First-principles data

The reaction O-SiMe2Cl* + O3 → O-SiMeCl(OOOMe)* (oxidant's insertion; following O-H* + SiMe2Cl2 → O-SiMe2Cl* + HCl; the grafted Si is bonded to one O of the surface) on α-cristobalite SiO2(101) with 4.9 single silanols per nm² (1.63 nm² cell) was studied in RPBE//r2SCAN+rVV10 (remark: not checked against measurements; one determinant describes ozone poorly), where its barrier height referenced to the adsorbed state equals 1.36 eV, its E_TS relative to separated reactants equals 1.44 eV, its reverse barrier height E_b,rev equals 3.33 eV and its energetic span of the reaction path (largest rise from any state to a later one) equals 1.44 eV. Within LC-ωPBE-D3(BJ)/SMD//B3LYP-D4, the aqueous cleavage of the Hf-O bond of Hf(OH)3-OTi(OH)3 (a cluster model of doped or mixed HfO2) by HF (3 further explicit waters, etchant at 1 mol/L, a path on which the metal first binds the new group) (remark: this method missed its lab check; includes the metal's uptake of water; the metal may hold too few waters; forms with a further bridge, which can be much lower, were left out) is found to have a G(INT2) − G(separated reactants) at 25 °C (bond intact, new non-aqua ligand on the metal) of -83.8 kJ/mol. Within B2GP-PLYP-D3(BJ)//ωB97X-D3(BJ), the gas-phase dissociative ionization e⁻ + MgCp(NHtBu) → MgCp⁺ + NHtBu + 2 e⁻ (remark: not checked against measurements) is found to have a thermochemical threshold E_th(0 K) of 9.89 eV. Within r2SCAN+rVV10, the etch step *ZnF + HF(g) → *ZnF-F + H (on 1 O), where F is shared with Zn and Zn (HF splitting its H-F bond) on fluorinated ZnO(101̄0) (wurtzite) with an F coverage of 11.9 nm⁻² (at a site with one Zn that starts bonded to O at 1.88, O at 1.93, O at 1.99 and F at 2.05 Å, 1.34 nm² cell) (remark: the saddle covers only a later part of the step; the surface is metastable, as it has a lower form; charges from the smooth valence density) is found to have a q_Bader(reacting Zn) at the TS of 1.34 e, a q_Bader(reacting O) at the TS of -1.29 e, a q_Bader(reacting F) at the TS of -0.78 e and a q_Bader(reacting H) at the TS of 0.69 e. Within RPBE on r2SCAN+rVV10 geometries, a short-circuited Al(001)/BaTiO₃(001)/Al(001) capacitor with a tetragonal P4mm film (17 cation planes thick, ending in BaO, fcc Al strained to fit the film, started as one domain, polarity named as it started) (remark: the same calculation in HSE06 missed its lab check; the film split into two opposed domains, so its polarization and field are only means; an electrode reconstructed; sensitive to spin; carriers spilled into the film in r2SCAN+rVV10, so barriers and fields reflect a pinned band edge, not the interface; rough, as the potential in the film isn't linear) is found to have an n-type Schottky barrier with polarisation pointing away from the interface of -0.39 eV, an electron Schottky barrier height with polarization pointing toward the interface of -0.41 eV, a hole barrier Φ_h at the interface with negative bound polarization charge of 2.25 eV and a hole barrier Φ_h at the interface with positive bound polarization charge of 2.27 eV. Within HISS + transition-state theory with r2SCAN prefactors, interstitial O in amorphous In-Zn oxide (In:Zn = 5:1) (mean over sites) (remark: a learned potential made the glass; not checked against measurements; it may sooner change its charge at most sites; a lower hop is often missed) is found to have a log10 Γ for the lowest-barrier hop of the extra oxide ion, Γ in s⁻¹, q = -2, 100 °C of 0.6, a log10 Γ for the lowest-barrier hop of the extra oxide ion, Γ in s⁻¹, q = -2, 250 °C of 4.2 and a log10 Γ for the lowest-barrier hop of the extra oxide ion, Γ in s⁻¹, q = -2, 400 °C of 6.1. Within HSE06-D3//r2SCAN+rVV10, ethyl mercaptan (C2H5SH) on a bare (110)-oriented GaP substrate (coverage 0.80 per nm², intact) (remark: the same calculation in r2SCAN+rVV10 missed its lab check) is found to have an electronic adsorption energy ΔE_ads, exothermic negative of -1.24 eV. An Au atom occupying a Zn lattice site in cubic ZnS (in its lowest form at each charge) was studied in DD-r2SCAN (remark: not checked against measurements), where its algebraically smallest eigenvalue of P_ij, the elastic dipole tensor, in the 0 charge state (positive if the crystal expands) equals -0.4 eV, its intermediate eigenvalue of the elastic dipole tensor in charge state 0 (positive for lattice expansion) equals 3.5 eV and its elastic dipole tensor, max. principal value (q = 0, > 0 for expansion) equals 5.3 eV. Within DFT-r2SCAN, Cd on Nb's site in NbC [Fm-3m] (remark: not checked against measurements) is found to have a heat of solution of cadmium (references: bulk Cd and bulk Nb) of 5.29 eV. the reaction Si3H8* → SiH3SiH2SiH2* + H* on Si-terminated C54-TiSi2(111) precovered with 8.8 Br per nm² (1.36 nm² cell) was studied in r2SCAN+rVV10//rev-vdW-DF2 (remark: the same calculation in rev-vdW-DF2 missed its lab check on clean surfaces' barriers; the layer has a lower arrangement that the search missed; the surface itself rearranges; counts from the reactant's rearranged layer; the top may be too high, as its layer is in a higher form than the reactant's; the search may have missed a lower arrangement of the layer; may include a further rebuilding of the surface; the layer is metastable; it binds differently on the clean surface), where its ΔE_a,app (covered − clean), with gas-phase reference states equals 2.70 eV. Within DD-r2SCAN, an As atom occupying an O lattice site in monoclinic ZrO₂ (on the O site with 3 Zr neighbours at a mean 2.09 Å, net spin 0 μB at charge +5 and 1 μB at charge +4, in a metastable form at charge +4) (remark: it has rearranged away from the named sites; one charge is never the lowest (negative U); such values missed their lab check) is found to have an emission linewidth at 0 K for electron capture by the +5 charge state of 0.48 eV. Within HSE06 ΔSCF, an Al atom (bonded to 3 O at 1.79 to 1.81 Å and 1 Al at 2.46 Å; 1.6 Å from the defect's centre; 6.9 Å into the amorphous Al2O3 from the other interface) at an O vacancy (charge 0; 6.7 Å into the amorphous Al2O3 from the interface) in a stack of Al₂O₃ on (001)-oriented Si (remark: atoms' shifts narrowly missed their lab check; one small model of the interface; includes a wider rearrangement of the stack; the frozen core made Al's shifts 12% off in test molecules) is found to have a core-level shift (CLS) of Al 2p from its mean binding energy inside the pristine (defect-free) amorphous Al₂O₃ of -1.29 eV. Within RPBE//rev-vdW-DF2, SiCl2 adsorbed on Si-terminated Mo3Si(110) precovered with 8.9 C per nm² (1.35 nm² cell) (remark: the same calculation in rev-vdW-DF2 missed its lab check on clean surfaces; the surface itself rearranges; an adsorbed state may be short-lived; may include a further rebuilding of the surface) is found to have an adsorbate binding energy (negative = attractive) of -1.06 eV and a shift in adsorption energy vs. the clean surface (positive if weaker) of 0.59 eV. The band of the Ti-O stretch of OH bonded to Ti (the lower in wavenumber of 2 such; 3 modes per cell) on hydroxylated anatase TiO₂(001), with 4.7 terminal OH per nm² (1.3 nm² cell) was studied in rev-vdW-DF2 (remark: not checked against measurements; the real surface's full reconstruction is left out), where its I_IR per cell (E ⊥ surface) equals 41 km/mol. Within r2SCAN+rVV10, the reaction Cu* + Br* + pyridine(g) → Cu vacancy + CuBr(py)(g) (py = pyridine) at a top Cu atom (originally bonded to 3 Br) on CuBr(110) (1.78 nm² cell) (remark: not checked against measurements; the whole slab distorted, so it may not be the real surface) is found to have a ΔE_overall per atom removed of 0.69 eV. Within r2SCAN ΔSCF on r2SCAN+rVV10 geometries, a Cl atom (in Cl2OV; bonded to V; one of 2 alike) of the adsorbed product of the step N-H* + VOCl3 → N-VOCl2* + HCl on (0001) face of beta-Si₃N₄ bearing 6.0 NH₂ and 6.0 NH species per square nanometre (coverage 0.67 per nm²) (remark: its lab check passed, but had no case like this; the product may have lower forms; less sure, as electrons probably drifted into a level that the hole pulls down) is found to have an E_B(Cl 2p3/2) (adsorbate-free surface E_vac = 0, calibrated to one experimental line) of 203.27 eV. an O vacancy in the interfacial region of orthorhombic HfO₂(100) on amorphous SiO₂ (5.8 Å into the orthorhombic HfO2 from interface 1, at a site bonded to 3 Hf) was studied in DFT-HSE06 (remark: one site in one model; this method missed its lab check), where its spacing of the (q/q−1) and (q+1/q) charge transition levels, U_eff = ε(q/q−1) − ε(q+1/q), at q = +1 equals 0.43 eV, its spacing of the (q/q−1) and (q+1/q) charge transition levels, U_eff = ε(q/q−1) − ε(q+1/q), at q = 0 equals 1.22 eV and its spacing of the (q/q−1) and (q+1/q) charge transition levels, U_eff = ε(q/q−1) − ε(q+1/q), at q = -1 equals 0.01 eV. the reaction SiH3CH3* → CH3* + SiH3* on Si-terminated PtSi(011) (axes b < a < c) precovered with 3.8 CH2CHCH2 per nm² (1.58 nm² cell) was studied in harmonic transition-state theory on rev-vdW-DF2 (remark: this method missed its lab check on clean surfaces' barriers; the barrier may be too high, as the path starts above the reactants' lowest state), where its log10(k_f/s⁻¹) at 200 °C equals -12.6, its log10(k_f/s⁻¹) at 300 °C equals -8.5, its log10(k_f/s⁻¹) at 400 °C equals -5.6, its log10 of the reverse rate coefficient in s⁻¹ per surface site at 300 °C, for unit coverages of the reacting species equals -11.6 and its decadic logarithm of the reactive sticking coefficient at 300 °C in the absence of blocking by the layer equals -20.7. Within HSE06-D3//r2SCAN+rVV10, W(NtBu)2(NMe2)2 adsorbed on bare AlN(10-10) (coverage 0.59 per nm², intact) (remark: not checked against measurements; at best metastable, as a reacted form is lower in r2SCAN+rVV10) is found to have an electronic adsorption energy ΔE_ads, exothermic negative of -5.25 eV. Fe_6 on Si(111):CH₃, one CH₃ per outermost Si atom (lowest heaped or upright form) was studied in r2SCAN+rVV10 (remark: may include a change of the surface itself; an atom lies within the surface; the lowest form lies wholly beneath the top layer; its magnetic state differs between methods), where its shortest Fe-Fe bond length in the cluster equals 2.41 Å, its shortest adsorbate–Si(surface) distance equals 2.21 Å, its cluster-projected net spin moment, Hirshfeld scheme equals 6.0 μB and its adhesion energy relative to the free cluster frozen in its supported geometry (positive = bound) equals 13.19 eV. Within DFT-PBEsol, P migration in bulk fcc Rh (remark: the same calculation in r2SCAN missed its lab check) is found to have an activation energy of diffusion, E_a, with any defect formation energy included of 2.51 eV. the oxidative attack of H₂O₂ on the Si–Si bond of Si(SiH₃)F₂–SiH₃ (a cluster representing silicon) in water (2 further explicit waters, etchant at 1 mol/L, multistep oxidation) was studied in PBE0-D3(BJ)/SMD//B3LYP-D4 (remark: this method missed its lab check; the change with temperature is unreliable), where its base-10 logarithm of the per-bond Eyring rate in s⁻¹ at 80 °C and an etchant concentration of 1 mol L⁻¹ equals 2.2. Within DFT-r2SCAN, an In atom (bonded to 6 O at 2.12 to 2.27 Å) in amorphous In-Ga-Zn oxide (In:Ga:Zn = 10:1:1) (defect-free, quenched sample 6) (remark: such values missed their lab check, which had only other elements; a learned potential made the glass) is found to have an indium-115 quadrupolar coupling C_Q of 184 MHz and a quadrupolar asymmetry parameter η_Q of 0.64. the reaction of SiCl(CH₃)₂(OCH₃) with CH₃OH to form SiCl(CH₃)(OCH₃)₂ and CH₄ in the gas phase was studied in transition-state theory with Eckart tunneling on ωB97M-V//ωB97X-D3(BJ) (remark: this method missed its lab check on rates), where its common logarithm of the high-pressure limiting rate coefficient in cm³ molecule⁻¹ s⁻¹ at 100 °C equals -36.8, its common logarithm of the high-pressure limiting rate coefficient in cm³ molecule⁻¹ s⁻¹ at 200 °C equals -32.4, its common logarithm of the high-pressure limiting rate coefficient in cm³ molecule⁻¹ s⁻¹ at 300 °C equals -29.4 and its common logarithm of the high-pressure limiting rate coefficient in cm³ molecule⁻¹ s⁻¹ at 400 °C equals -27.3. An O atom (bonded to 3 In and 1 Zn; to 2 In and 2 Zn without the defect; 3.26 Å from the defect) at an O vacancy holding two H (charge +2; as one H on metal and a hydroxyl; the missing O was bonded to 3 In and 1 Zn; nearest metals Zn at 1.7 Å, In at 2.0 Å, In at 2.6 Å, In at 3.0 Å and In at 3.6 Å) in amorphous In-Zn-O with In:Zn = 1:3 was studied in LAK on r2SCAN geometries (remark: such values missed their lab check; a learned potential made the glass; the sign means little, as η is near 1), where its electric quadrupole coupling constant C_Q of the O-17 nucleus equals 3.02 MHz. Within r2SCAN-D4//ωB97X-D3(BJ), the gas-phase silylation IrCl(CO)3 + SiH2Cl2 → Ir(SiHCl2)(CO)3 + HCl (remark: not checked against measurements) is found to have an enthalpy of the singlet transition state for step 2 of 2 relative to the separated reactants at 298 K of 31.1 kJ/mol. the reaction Ru(CH2CHCHCH2)(CO)3* → Ru(CH2CHCHCH2)(CO)2* + CO* on Ru(0001) precovered with 10.1 H per nm² (1.59 nm² cell) was studied in harmonic transition-state theory on optB88-vdW//rev-vdW-DF2 (remark: the same calculation in rev-vdW-DF2 missed its lab check on clean surfaces' barriers; a ligand is bound by another atom than usual; the search may have missed a lower arrangement of the layer; may be too fast, as any rise to the separated fragments isn't counted), where its log10(k_f/s⁻¹) at 200 °C equals 9.1, its log10(k_f/s⁻¹) at 300 °C equals 9.8 and its log10(k_f/s⁻¹) at 400 °C equals 10.3. Within a collision-limit estimate on ωB97M(2)//PBE0-D3(BJ) with Lindemann falloff, the gas-phase reaction CH3CH2NCH2 → CH2NCH2 + CH3 (remark: not checked against measurements) is found to have an upper bound on the rate constant as log10(k/s⁻¹), 300 °C, 100 Pa N₂ of -12.2. Within r2SCAN on r2SCAN+rVV10 geometries, the reaction Sr-O + NH3 → Sr-NH2 + H-O of one molecule with one Sr-O bond in SrTiO₃ in the amorphous state (mean over 3 typical bonds) (remark: the same calculation in r2SCAN+rVV10 missed its lab check on reaction energies; a learned potential made the glass; the search is unsure in glasses with a metal; at some sites the attacked bond doesn't fully break) is found to have a reaction energy relative to the gas-phase molecule and the pristine glass (negative = exothermic) of 1.52 eV. An O atom (bonded to 4 Zn; 2.97 Å from the defect) at an O vacancy (charge 0; the missing O was bonded to 4 Zn; nearest metals Zn at 1.7 Å, Zn at 1.7 Å, Zn at 1.8 Å, Zn at 2.4 Å and Zn at 3.2 Å) in amorphous In-Zn-O with In:Zn = 1:5 was studied in LAK on r2SCAN geometries (remark: such values missed their lab check; a learned potential made the glass), where its electric quadrupole coupling constant C_Q of the O-17 nucleus equals -1.36 MHz. Within G0W0@ωB97X-D3(BJ)//ωB97X-D3(BJ), gaseous GeCl3(OPh) (name: trichloro(phenoxy)germane) is found to have an E_B of occupied level 7 (numbered from the HOMO, degenerate levels grouped) of 12.8 eV, an E_B of occupied level 8 (numbered from the HOMO, degenerate levels grouped) of 12.8 eV, an E_B of occupied level 9 (numbered from the HOMO, degenerate levels grouped) of 13.0 eV, an E_B of occupied level 10 (numbered from the HOMO, degenerate levels grouped) of 13.0 eV, an E_B of occupied level 11 (numbered from the HOMO, degenerate levels grouped) of 14.2 eV and an E_B of occupied level 12 (numbered from the HOMO, degenerate levels grouped) of 14.6 eV. vapor-phase GeH₂ insertion into a bond of TaI₅ producing Ta(GeH₂I)I₄ was studied in ωB97X-D3(BJ) (remark: the bond is only partly broken in the product), where its Hirshfeld charge at the Ta center of the product equals 0.25 e and its Hirshfeld charge at the Ge center of the product equals 0.14 e.